zinc-blende aluminium phosphide (F-43m, #216), point defect Ta_{Al}, charge +2, no free-carrier scattering, 1e20 defects/cm³ by PBEsol (partly with r2SCAN force constants) + T-matrix and Boltzmann transport (remark: the same calculation in r2SCAN missed its lab check on dopants that give free carriers; from a small supercell, whose images affect the defect strongly) -> lattice thermal conductivity κL at room temperature in the mass-only approximation for defect scattering 34.0 W/(m K)
amorphous ternary oxide containing gallium and zinc in a mole ratio of 2 to 1, Zn atom (bonded to 4 O; 3.27 Å from the defect) at an O vacancy (charge 0; the missing O was bonded to 3 Ga; nearest metals Ga at 1.4 Å, Ga at 2.2 Å, Ga at 2.8 Å, Zn at 3.3 Å and Ga at 3.3 Å) by HSE06 on r2SCAN geometries (remark: such values missed their lab check; a learned potential made the glass) -> ⁶⁷Zn quadrupolar coupling constant C_Q 25.9 MHz
fluorinated monoclinic HfO2(-111), with 18.3 F per nm², one impact of a neutral 50 eV Ar atom, incident along the normal, on a line that passes 1.88 Å from F 1.8 Å above the top and 1.18 Å from F 1.2 Å above the top, slab at 0 K, depths below the host's highest atom, negative above it by r2SCAN molecular dynamics (remark: one trajectory, not a mean) -> projectile KE after 0.8 fs 50.01 eV, projectile KE after 5 fs 49.89 eV, projectile KE after 9.2 fs 48.78 eV, projectile KE after 13.5 fs 43.43 eV, projectile KE after 18.3 fs 32.43 eV, projectile KE after 23.7 fs 25.73 eV
amorphous oxide with a metal composition of In:Ga:Zn = 1:1:2, O atom (bonded to 2 Ga and 1 Zn at 1.85 to 2.06 Å), defect-free, quenched sample 7 by r2SCAN with semicore states (remark: such values missed their lab check; a learned potential made the glass) -> ¹⁷O QCC (C_Q) 4.39 MHz
a free-standing (001) film of 6 cation layers cut from monoclinic (P21/c) ZrO2, 2×1 cell, bare, doped with 1 Ge for Zr per 54 Å² cell, dopants in the outermost cation layer by r2SCAN+rVV10 (remark: this method missed its lab check; the doped film is only metastable with the dopants in the middle) -> Ge segregation energy relative to the film center, negative when favorable -1.103 eV per Ge
INT2 for Si–Ge bond cleavage in SiH2(GeH3)-GeH3 (SiGe cluster model) by aqueous HF2⁻, 6 further explicit waters, etchant at 1 mol/L, associative path; at this point: with the bond broken and a new group on the center by ωB97M-V/SMD//B3LYP-D4 -> intrinsic atomic orbital (IAO) charge on the Si center 0.93 e, leaving-germanium IAO charge -0.39 e, Wiberg bond index (WBI) for the new Si-F bond 0.56
Hf0.5Zr0.5O2 (polar orthorhombic, No. 29) doped with Y on 12.5% of cation sites and F on 6.25% of anion sites, stress-free, one quasi-random Hf14Zr14Y4O60F4 cell, uniform polarization reversal with oxygen crossing the cation planes, through Pbcm by r2SCAN meta-GGA (remark: not checked against measurements) -> switching barrier Eb 151.6 meV per formula unit, end-point energy difference of the switching path (final minus initial) at fixed dopant arrangement 6.2 meV per formula unit, Psp (half the switching charge along c) 65.1 μC/cm²
bare anatase TiO2(101), Cl atom (in Cl3Si; bonded to Si, and to Ti of the surface; one of 2 alike) of reacted SiCl4 (split into Cl3Si (on O and Ti) and Cl (on Ti)), coverage 0.86 per nm² by PBEsol ΔSCF on r2SCAN+rVV10 geometries (remark: not checked against measurements; other products may be lower) -> Cl 2p3/2 binding energy shift relative to Cl bonded to Si in gas-phase SiCl4 -1.16 eV
OH-terminated α-cristobalite SiO2(101) bearing 4.9 single Si–OH groups per square nanometer, surface O atom (bonded to Si, and to Zr of the adsorbate; 0.3 Å below the adsorbate-free surface's top heavy atom) beside the adsorbed product of the step O-Zr(NEtMe)3* + NH3 → O-Zr(NH2)(NEtMe)2* + HNEtMe (earlier: Zr(NEtMe)4 binds at O-H and loses NEtMe as HNEtMe), coverage 0.61 per nm² by r2SCAN ΔSCF on r2SCAN+rVV10 geometries (remark: its lab check passed, but had no case like this; the product may have lower forms) -> O 1s core ionization energy (relative to the vacuum level of the surface with no adsorbate, calibrated using one experimental peak) 536.24 eV, ΔBE(O 1s) vs. the substrate peak -1.74 eV, O 1s XPS shift due to initial-state effects, measured from the substrate's own peak -1.00 eV, O 1s core-level shift from the substrate line (final-state part only) -0.74 eV
surface reaction SiCl2N(C(CH3)(NCH3))(CH3)(ads) → Me-amd(ads) + SiCl2(ads) on CoSi2(110) (Co/Si termination), Me-amd: N,N'-dimethylacetamidinate by optB88-vdW//rev-vdW-DF2 (remark: not checked against measurements) -> ΔE of reaction with adsorbates at infinite separation -0.10 eV
gallium(III) nitride, B_{Ga}-V_{Ga} associate, charge 0, C1 symmetry, local vibrational mode: the 2nd highest of 6 by r2SCAN meta-GGA (remark: the ground state's spin is unsure; may lie within the host's longitudinal optical band) -> kinetic energy distribution (KED) fraction for the B atom in the defect 0.36, modal KE fraction (N neighbour, 1.59 Å from defect B) 0.13, kinetic energy distribution (KED) fraction for the more strongly contributing of 2 N atoms located 1.65 Å from the defect B 0.13, fractional contribution to the mode's kinetic energy from the smaller contributor of 2 nitrogen atoms 1.65 Å from the defect's boron 0.05, modal KE fraction (N neighbour, 1.67 Å from defect B) 0.05, tilt of the defect B atom's oscillation direction away from the c-axis 35 deg
amorphous ternary oxide containing indium and gallium in a mole ratio of 2 to 1, O atom (bonded to 1 In and 2 Ga at 1.89 to 2.12 Å), defect-free, quenched sample 3 by LAK on r2SCAN geometries (remark: such values missed their lab check; a learned potential made the glass) -> ¹⁷O QCC (C_Q) 5.04 MHz
reaction Ir(CH2CHCHCH2)* + O* → Ir(CH2CHCHCH)* + OH* on the Ir(100) surface by harmonic transition-state theory on r2SCAN+rVV10//rev-vdW-DF2 (remark: the same calculation in rev-vdW-DF2 missed its lab check on barriers) -> log10 of the site-normalized forward rate constant in s⁻¹ at unit coverages, 200 °C 3.5, log10 of the site-normalized forward rate constant in s⁻¹ at unit coverages, 300 °C 5.2, log10 of the site-normalized forward rate constant in s⁻¹ at unit coverages, 400 °C 6.3, common logarithm of the rate constant of the back reaction in s⁻¹ per site, at 300 °C and unit coverages 3.1
amorphous Ga-Zn oxide (Ga:Zn = 5:1), H atom (neighbours Ga at 1.52 Å (which has 3 O); nearest O at 2.31 and 2.80 Å) at an O vacancy holding two H (charge 0; as two H on metals; the missing O was bonded to 3 Ga; nearest metals Ga at 1.9 Å, Ga at 2.1 Å, Ga at 2.6 Å, Ga at 3.0 Å and Ga at 3.4 Å) by HSE06 on r2SCAN geometries (remark: such values missed their lab check, which had only other elements; a learned potential made the glass) -> NQCC C_Q for ²H 0.087 MHz, quadrupolar asymmetry parameter ηQ 0.07
amorphous oxide with a metal composition of In:Ga:Zn = 3:2:1, O atom (neighbours In at 2.01 Å (which has 5 O), In at 2.11 Å (5 O), In at 2.19 Å (5 O); 2.63 Å from the defect) at an O vacancy (charge +2; the missing O was bonded to 3 In and 1 Ga; nearest metals In at 2.3 Å, In at 2.4 Å, Ga at 2.4 Å, In at 2.5 Å and Ga at 3.7 Å) by LAK with a full core hole on r2SCAN geometries (remark: such values missed their lab check; a learned potential made the glass) -> oxygen K-edge absorption threshold shift ΔE relative to the same atom in the absence of the defect -1.49 eV, ΔE_centroid (O K-edge XAS, relative to the same atom without the defect) -0.16 eV
second TS of Si-N bond scission by the H2F3⁻ ion in aqueous solution (Si(OH)F2-NHSiH3 cluster model of silicon nitride), 3 further explicit waters, etchant at 1 mol/L, associative path; at this point: 2 H transfers by B3LYP-D4/C-PCM -> internuclear distance of the scissile Si–N bond to the leaving group 1.802 Å, imaginary frequency (absolute value) 947 cm⁻¹
HZO (Pc, #7), point defect N_{i}, net spin 0 μB at charge -1 and 1 μB at charge -2 by HISS (remark: one charge is never the lowest (negative U); the host also self-traps holes; such barriers missed their lab check, and real ones can be far lower) -> hole capture barrier Eb (classical, CCD, initial charge state q = -2) 0.39 eV
zinc(II) oxide, Li_{Zn}-V_{O} associate, charge 0, spin 1/2, about Cs symmetry, nucleus: Zn with 3 O at 1.93 to 1.94 Å, 3.27 Å from the atom with the most spin by HSE06 hybrid DFT (remark: this charge is never the stable one; the isotropic part lacks core polarization) -> smallest-magnitude principal value of the ⁶⁷Zn hyperfine tensor 82.3 MHz, ⁶⁷Zn principal hyperfine coupling constant (intermediate in magnitude) 82.5 MHz, principal component of A(⁶⁷Zn) with the largest absolute value 101 MHz
the aqueous cleavage of the Zn-O bond of Zn(OH)(H2O)2-OZn(OH)(H2O)2 (a cluster model of an oxide of In, Ga, Zn or Sn, such as IGZO or ITO) by acetic acid, 3 further explicit waters, etchant at 1 mol/L, an alternative to the lowest path found, a path on which the metal first binds the new group by LC-ωPBE-D3(BJ)/SMD//B3LYP-D4 (remark: this method missed its lab check; the metal has fewer neighbors than in many solids, so may react far more easily than its film; the metal may hold too few waters; ωB97M-V's barriers on metals are below measured ones; forms with a further bridge, which can be much lower, were left out) -> effective activation Gibbs energy at 25 °C (maximum rise above the lowest preceding minimum, reactants included) 27.7 kJ mol⁻¹
the aqueous conversion of [Pb(C4H5O6)(H2O)4]⁺ (roughly square pyramidal, singlet, ligand bound by 1 carboxyl O, protonated at alcohol O ×2 and carboxyl O) to [Pb(C4H5O6)(H2O)2]⁺ (pyramidal, with the ion at the apex, singlet, ligand bound by 1 alcohol OH and 1 carboxyl O, protonated at alcohol O, carboxyl O and coordinated alcohol O), balanced by liquid water; ligand, in any protonation state: L-tartrate by LC-ωPBE-D3(BJ)/SMD//B3LYP-D4 with no outer waters (remark: not checked against measurements) -> ΔG° at 25 °C -9.8 kJ mol⁻¹
amorphous oxide with a metal composition of In:Ga:Zn = 3:1:1, O atom (bonded to 1 In, 2 Ga and 1 Zn; to 1 In, 1 Ga and 1 Zn without the defect; 3.71 Å from the defect) at interstitial H (charge -1; as a hydroxyl; nearest metals Ga at 2.4 Å, In at 2.5 Å, In at 2.6 Å, Ga at 2.9 Å and In at 3.1 Å) by r2SCAN meta-GGA (remark: not checked against measurements; a learned potential made the glass; it may ionize in a larger cell; metals trap two of the electrons, and in HSE06 such forms are almost never as stable as charge +1; includes a lasting rearrangement of the glass; without the cell's charged background, about 0.2 eV higher per unit of positive charge; with the core hole its sign may differ) -> ΔEB(O 1s, initial state) with respect to the pristine-film O average 0.63 eV, initial-state oxygen 1s core-electron binding energy minus that of the same atom without the defect 0.80 eV
gaseous ReO3H, name: hydridotrioxorhenium by binary-encounter-Bethe (BEB) theory on G0W0 levels//ωB97X-D3(BJ) (remark: not checked against measurements) -> 200 eV total electron ionisation (EI) cross-section 7.80 Å², 500 eV total electron ionisation (EI) cross-section 4.90 Å², 1000 eV total electron ionisation (EI) cross-section 3.06 Å²
clean GaN(10-10) surface, reaction NH3(g) → NH2* + H* (dissociative adsorption; NH2 goes to the B atom and H to the N atom) at two bonded surface atoms (bare B and bare N), 1.32 nm² cell by transition-state theory on rev-vdW-DF2//r2SCAN+rVV10 (remark: r2SCAN+rVV10 missed its lab check on barriers; a higher saddle may lie on the way) -> log rate (base 10, s⁻¹ per free site) with the gas at 1 Torr as the initial state, at 700 °C 1.8, log rate (base 10, s⁻¹ per free site) with the gas at 1 Torr as the initial state, at 900 °C 2.0, log rate (base 10, s⁻¹ per free site) with the gas at 1 Torr as the initial state, at 1100 °C 2.1
bare Ta(110), ordered monolayer of the carboxylic acid C19H38O2 (R-COOH → RCOO* + ½ H2, R = octadecyl), 3.72 molecules per nm², 2 per cell by r2SCAN+rVV10 on rev-vdW-DF2 geometries (remark: this kind of calculation missed its lab check; such changes were mostly too negative; a carboxylate has bent over, and binds through its carbon too) -> work-function modification Δϕ due to the coating -1.48 eV
gaseous SnBrI, name: bromoiodotin by binary-encounter-Bethe (BEB) theory on G0W0 levels//ωB97X-D3(BJ) (remark: not checked against measurements) -> kiz (Maxwellian, Te = 2 eV) 8.6e-16 m³/s, kiz (Maxwellian, Te = 3 eV) 6.1e-15 m³/s, kiz (Maxwellian, Te = 5 eV) 3.3e-14 m³/s, kiz (Maxwellian, Te = 10 eV) 1.4e-13 m³/s
adsorbate-free Cu(111), Ir atom (bonded to 5 C, and to 4 Cu of the surface) of intact adsorbed (1,3-cyclohexadiene)(methylcyclopentadienyl)iridium, coverage 0.67 per nm² by PBEsol ΔSCF on r2SCAN+rVV10 geometries (remark: not checked against measurements; partly dissociated, with a bond stretched by over 18%; less sure for a transition metal in a compound) -> core-level Ir 4f7/2 binding-energy shift (relative to Ir bonded to 9 C in gaseous Ir(MeCp)(chd), after adding the adsorbate-free surface's work function) -1.09 eV
the aqueous cleavage of the Ge-Ge bond of GeH2-Ge on an edge of a ten-atom cage cut from germanium and capped with H, as on a (100) face (a cluster model of germanium) by HF, 3 further explicit waters, etchant at 1 mol/L, direct path with no adduct by ωB97M-V/SMD//B3LYP-D4 (remark: this method missed its lab check; ωB97M-V's barriers for Ge and SiGe are far above those from measured etch rates) -> gas-phase electronic contribution to ΔG‡ at 25 °C 129.4 kJ mol⁻¹, continuum solvation term of the activation Gibbs energy ΔG‡ at 25 °C -9.5 kJ mol⁻¹, ΔZPE term of the free-energy barrier ΔG‡ at 25 °C -7.5 kJ mol⁻¹, finite-temperature enthalpy correction to the Gibbs free energy barrier (without ZPVE) at 25 °C 2.6 kJ mol⁻¹, entropic contribution (−TΔS‡) to the Gibbs free energy of activation at 25 °C 48.4 kJ mol⁻¹
silicon (Fd-3m, #227), In at an Si lattice site, negative Frank partial (vacancy type),, Burgers vector 1/3⟨111⟩, line along ⟨110⟩, fault plane (111), core structure: 5/7 ring, with every atom fourfold, one defect per 15.4 Å of line by dielectric-dependent r2SCAN hybrid on r2SCAN geometries (remark: the same calculation in r2SCAN missed its lab check) -> Eb to the dislocation (Eb > 0 attractive), EF at midgap, q_core = +1, q_bulk = -1 1.06 eV
Ni (Fm-3m), free-standing 1.2 nm thick (111) film, 6 atomic layers, 300 K, current along [1-21] by r2SCAN on rescaled PBEsol geometries (remark: not checked against measurements) -> width-normalized ballistic conductance 21.9 G₀/nm, ballistic conductance per unit area 1.41 ×10¹⁵ S/m², specific ballistic conductance (G/A) divided by its bulk value 0.838, bulk-normalized conductivity (CRTA, same τ as bulk) 0.913, majority-spin ballistic conductance fraction G_maj/(G_maj + G_min) 38 %
α-AlF3(01-12) with a single AlF3 ad-unit, reaction Al(acnac)3* → Al(acnac)3(g) (acnac = 4-iminopent-2-en-2-olate) at the added Al atom (originally bonded to 5 F), 1.92 nm² cell by RPBE//r2SCAN+rVV10 (remark: not checked against measurements; a state may be metastable; crowded by its periodic images) -> E_des of the etch product 0.66 eV
O-covered Rh(100) surface (atomic O adlayer), 1.16 nm² cell by rev-vdW-DF2 -> Φ(θ = 0.9 nm⁻²) 5.44 eV, q_Bader per adsorbate (average, 0.9 nm⁻²) -0.81 e, Φ(θ = 2.6 nm⁻²) 5.58 eV, q_Bader per adsorbate (average, 2.6 nm⁻²) -0.81 e
C-type yttria, Hf_{Y}-O_{i} associate, charge +1, on the Y site with 6 O at 2.25 to 2.33 Å, atom: Y with 7 O at 2.24 to 2.51 Å, 2.5 Å from the defect by HSE06 ΔSCF on r2SCAN geometries (remark: such values missed their lab check, which had only other elements) -> Y 3d BE shift referenced to the same crystallographic site in the pristine host 0.63 eV, Y 3d core-level binding energy shift relative to the average over Y sites in the perfect crystal 0.60 eV